DFT results

| crystal | symmetry | case | functional | remark | result | lab value |
|---|---|---|---|---|---|---|
| MgYAuAg | - | (110)-oriented film, ~7 Å thick, outermost Ag replaced by Hg | TM | - | work function φ 3.6 eV | - |
| La3NOS2 | C2/m | - | MACE-MPA-0 (machine-learned potential) | without LO-TO splitting | highest optical phonon frequency at Γ 504 cm⁻¹ | - |
| K$_{2}$BaThS$_{4}$ | P2/m, no. 10 | point defect Sb$_\text{S}$ (next to 2 Ba, 3 K and 1 Th), 1 out of 16 | DFT-r2SCAN | - | net spin magnetisation per cell 1 Bohr magnetons | - |
| Ti2In2N | R-3m | (10-11) surface, 5.4 Å film | HISS | - | work function φ 3.6 eV | - |
| Cs$_{2}$PaF$_{7}$ | C2/c, no. 15 | point defect H$_\text{i}^{0}$, simulation box of 40 atoms | vdW-DF2 | - | net spin magnetisation per cell 1 Bohr magnetons | - |
| NiNbO$_{4}$ | I4$_{1}$md, no. 109 | point defect V$_\text{Nb}^{0}$, simulation box of 36 atoms | optB88-vdW | - | net spin magnetisation per cell 6.991 Bohr magnetons; maximum local spin moment 0.854 Bohr magnetons | - |
| HfTa$_{2}$MoC$_{3}$ | R3m, no. 160 | - | DFT-r2SCAN | - | density of electronic states g(E) within roughly 0.2 eV on either side of the Fermi level 0.170 states/eV per atom | - |
| TbTl$_{3}$ | Pm-3m, no. 221 | - | DFT-r2SCAN | not the ground state | ΔH$_{f}$ -0.2 eV/atom | formation enthalpy -34.08 kcal/mol (AuCu3 type, 298 K, DTA) |
| (010) Zr$_{2}$TiC$_{2}$ surface | C2/m, no. 12 | 7.0 Å slab | DFT (LDA) | - | work function φ 3.5 eV | - |
| MnZnCr4S8 | I-4m2 | Ti substituting for Cr, 1 in 8 | DFT-r2SCAN | - | net spin magnetisation per cell 12 Bohr magnetons; maximum local spin moment 4.211 Bohr magnetons | - |
| Z phase (NbCrN) | - | (110) surface, 6.4 Å slab | DFT-r2SCAN | - | E$_{surf}$ 2.3 J/m2 | - |
| InAuNiSn | C2/m, no. 12 | - | SOGGA | doubtful: it includes the strain energy of another functional's geometry | ΔH$_{f}$ -0.2 eV/atom | - |